Simulation summary

Formula & Space group & Method & Result \\
\hline
Ga$_2$AlInS$_6$ & R3, #146 & DFT-PBEsol & volumetric mass density 4.215 g/cc; ⟨d$_{NN}$⟩ 2.404 Å; a 6.216 Å; unit-cell edge length c 16.73 Å; mean Al–neighbor distance (6 nearest neighbors) 2.431 Å; mean In–neighbor distance (6 nearest neighbors) 2.598 Å \\
SnSiC$_{2}$ & No. 8 & DFT-PBEsol & volumetric mass density 5.528 g/cc; ⟨d$_{NN}$⟩ 1.953 Å; a 5.735 Å; unit cell dimension b 9.916 Å; unit-cell edge length c 5.414 Å; ∠(a, c) of the conventional cell 90.03 ° \\